Simulation summary

| compound | symmetry | experiment | functional | formation energy per atom [eV/atom] |
|---|---|---|---|---|
| forsterite (magnesium orthosilicate) | Pnma | formation enthalpy = -2174 kJ/mol (298 K) | r2SCAN0 | -3.13 |
| SrMg2Zn3 | Cmmm | - | DFT-r2SCAN | -0.19 |
| cadmium cyanamide | R3̄m | - | DFT-r2SCAN | -0.02 |
| Cu₂ZnSiSe₃S | Cm | - | DFT-HSE06 | -0.58 |